## Co6B (space group P4/mbm)
DFT-r2SCAN results
magnetic moment: 1.43 μ_B/atom

## Sr2Y2CP2 (space group Cm, no. 8)
DFT-r2SCAN results
remark: the magnetic order is undecided
magnetic moment: 0.05 μ_B/atom

## LuCu6O8 (space group Pm-3)
r2SCAN+U results
remark: the magnetic order is undecided
magnetic moment: 0.00 μ_B/atom

## Li2Co2Rh2Ga5 (space group Pmmn, no. 59)
DFT-r2SCAN results
remark: the magnetic order is undecided
magnetic moment: 0.28 μ_B/atom

## Li4SnTe4 (space group Pnma)
HSEsol results
magnetic moment: 0.00 μ_B/atom

## Hf2Mo2N (space group R-3m)
DFT-r2SCAN results
magnetic moment: 0.00 μ_B/atom

## Ni7Fe10O24 (space group P3m1, no. 156)
DFT-r2SCAN results
remark: the magnetic order is undecided
magnetic moment: 0.24 μ_B/atom

## ZrSnS4 (space group C2/m)
r2SCAN+rVV10 results
magnetic moment: 0.00 μ_B/atom

## PtAlCrSe4 (space group P21/m)
r2SCAN+rVV10 results
magnetic moment: 0.00 μ_B/atom

## Hf2Se5 (space group P2_1/m, no. 11)
r2SCAN+rVV10 results
magnetic moment: 0.00 μ_B/atom

## TiNbCrMnNi (space group P1, no. 1)
DFT-r2SCAN results
magnetic moment: 0.29 μ_B/atom

## PdSnGe (space group Cmce, no. 64)
DFT-r2SCAN results
magnetic moment: 0.00 μ_B/atom

## LiPb4MnTa5S11 (space group R3m, no. 160)
DFT-r2SCAN results
remark: the magnetic order is undecided
magnetic moment: 0.00 μ_B/atom

## BeMoN2 (space group P6_3mc, no. 186)
DFT-r2SCAN results
magnetic moment: 0.00 μ_B/atom

## Co3Ge (space group P4/mmm, no. 123)
DFT-r2SCAN results
magnetic moment: 1.27 μ_B/atom

## Mn6CrO7 (space group C2/m)
r2SCAN+U results
magnetic moment: 0.00 μ_B/atom

## Ti2Ga2N (space group R-3m, no. 166)
DFT-r2SCAN results
magnetic moment: 0.00 μ_B/atom

## CoPt4Be3 (space group P4/mmm, no. 123)
DFT-r2SCAN results
magnetic moment: 0.32 μ_B/atom

## FeCoAl3 (space group I4mm, no. 107)
DFT-r2SCAN results
remark: the magnetic order is undecided
magnetic moment: 0.00 μ_B/atom

## CoGa6O (space group P2_1/c, no. 14)
DFT-r2SCAN results
remark: the magnetic order is undecided
magnetic moment: 0.00 μ_B/atom

## Cd2Sc2O5 (space group Pbam, no. 55)
r2SCAN+rVV10 results
magnetic moment: 0.00 μ_B/atom

## Al3RhO6 (space group P2_1/c, no. 14)
r2SCAN+rVV10 results
magnetic moment: 0.00 μ_B/atom

## Zr2VMn3 (space group P63/mmc)
DFT-r2SCAN results
remark: the magnetic order is undecided
magnetic moment: 0.67 μ_B/atom

## Cu3ZnBeO5 (space group Pmna, no. 53)
r2SCAN+U results
magnetic moment: 0.00 μ_B/atom

## InTaO2 (space group P21/m)
DFT-r2SCAN results
magnetic moment: 0.00 μ_B/atom

## GeS2 (space group Fd-3m)
DFT-r2SCAN results
magnetic moment: 0.00 μ_B/atom

## Mg2ZrO3 (space group I-4m2, no. 119)
DFT-r2SCAN results
magnetic moment: 0.00 μ_B/atom

## AuVSe3 (space group P2/m, no. 10)
r2SCAN+rVV10 results
remark: the magnetic order is undecided
magnetic moment: 0.22 μ_B/atom

## Ti4CoIr (space group I41md)
DFT-r2SCAN results
magnetic moment: 0.00 μ_B/atom

## ScFe2P (space group Fm-3m, no. 225)
DFT-r2SCAN results
magnetic moment: 0.00 μ_B/atom

## MoO(OH) (space group Pmn2_1, no. 31)
r2SCAN+U results
magnetic moment: 0.00 μ_B/atom

## CrB2 (space group P63/mmc)
DFT-r2SCAN results
magnetic moment: 0.00 μ_B/atom